Computed values

InAs/AlSb on InAs(110) by HSE06 + SOC -> electron barrier from the first layer into the second 1.34 eV, hole barrier from the first layer into the second -0.277 eV, computed first layer's gap 0.300 eV, computed second layer's gap 1.36 eV [measured: the interface of AlSb with InAs: conduction band offset 1.35 eV (AlSb's edge is the higher, InAs Gamma minimum to AlSb X minima), valence band offset 0.13 eV (in size)]
Zn0.9375Cd0.0625S0.25Se0.75/AlP on GaAs0.1875P0.8125(110) by HSE06 + SOC (remark: this method failed a lab check: barrier for electrons) -> electron barrier from the first layer into the second -0.222 eV
interface of InAs with Al0.375Ga0.625As0.125Sb0.875 on InP(001) by HSE06 + SOC -> electron barrier from the first layer into the second 1.13 eV, hole barrier from the first layer into the second -0.469 eV, computed first layer's gap 0.319 eV, computed second layer's gap 0.982 eV
interface of In0.125Ga0.875As0.8125P0.1875 with Ga0.4375Al0.5625As on GaAs(001) by HSE06 + SOC -> electron barrier from the first layer into the second 0.375 eV, hole barrier from the first layer into the second 0.279 eV, computed first layer's gap 1.30 eV, computed second layer's gap 1.96 eV
interface of Ga0.75In0.25As with In0.6875Al0.3125As0.625P0.375 on Ga0.75In0.25As(001) by HSE06 + SOC -> electron barrier from the first layer into the second 0.307 eV, hole barrier from the first layer into the second 0.214 eV, computed first layer's gap 0.883 eV, computed second layer's gap 1.40 eV
interface of InAs with In0.5Al0.5As0.875Sb0.125 on InAs0.5P0.5(001) by HSE06 + SOC -> electron barrier from the first layer into the second 0.626 eV, hole barrier from the first layer into the second 0.145 eV, computed first layer's gap 0.315 eV, computed second layer's gap 1.09 eV
InAs/InAs0.375P0.625 on AlSb(001) by HSE06 + SOC -> electron barrier from the first layer into the second 0.287 eV, hole barrier from the first layer into the second 0.112 eV, computed first layer's gap 0.175 eV, computed second layer's gap 0.575 eV
interface of CdSe with Mg0.1875Cd0.8125Se on ZnTe(001) by HSE06 + SOC -> electron barrier from the first layer into the second 0.209 eV, hole barrier from the first layer into the second 0.150 eV, computed first layer's gap 1.38 eV, computed second layer's gap 1.74 eV
interface of Ga0.625Al0.375N with Ga0.75In0.25N on Al0.0625Ga0.9375N(10−10) by HSE06 + SOC -> electron barrier from the first layer into the second -0.963 eV, computed first layer's gap 3.86 eV, computed second layer's gap 2.44 eV
BiAl0.75Sc0.25O3/CaGeO3 on LaAlO3(001) by a dielectric-dependent hybrid + SOC (remark: this method failed a lab check: barrier for electrons) -> electron barrier from the first layer into the second -0.428 eV
interface of In0.25Ga0.75As0.6875Sb0.3125 with GaSb0.5As0.5 on InP(001) by HSE06 + SOC -> electron barrier from the first layer into the second 0.245 eV, hole barrier from the first layer into the second -0.0535 eV, computed first layer's gap 0.550 eV, computed second layer's gap 0.741 eV
interface of Ge0.28125Si0.71875 with Si on Si(001) by HSE06 + SOC -> electron barrier from the first layer into the second -0.0889 eV, hole barrier from the first layer into the second 0.297 eV, computed first layer's gap 0.915 eV, computed second layer's gap 1.12 eV